Computed values

Calculations on HgZn2Te2Se (Cmc21) with evGW0 from r2SCAN yield an evGW0 direct band gap of 1.67 eV.
Calculations on ZrCa₆O₈ (Fm3̄m, No. 225) with evGW0 from r2SCAN yield an evGW0 direct band gap of 7.22 eV.
Calculations on Pb₂O₃ (dilead trioxide) (P2₁/c, No. 14) with evGW0 from r2SCAN yield an evGW0 direct band gap of 2.39 eV.
With evGW0 from r2SCAN, we obtain for Hf₃SiO₈ (I4̄2m, No. 121) an evGW0 direct band gap of 7.43 eV.
Calculations on S2N2 (P21/c) with evGW0 from r2SCAN yield an evGW0 direct band gap of 5.13 eV.
With evGW0 from r2SCAN, we obtain for SiClF3 (P21) an evGW0 direct band gap of 11.50 eV.
Calculations on CdK₆F₈ (Fm3̄m, No. 225) with evGW0 from r2SCAN yield an evGW0 direct band gap of 9.56 eV.
With evGW0 from r2SCAN, we obtain for AlPO₄ (aluminum orthophosphate) (P2₁, No. 4) an evGW0 direct band gap of 9.98 eV.
Measurements on RuSbTe (P21/c) find a band gap of 0.5 eV. With evGW0 from r2SCAN, we obtain for arsenopyrite-type RuSbTe (P21/c) an evGW0 direct band gap of 1.12 eV.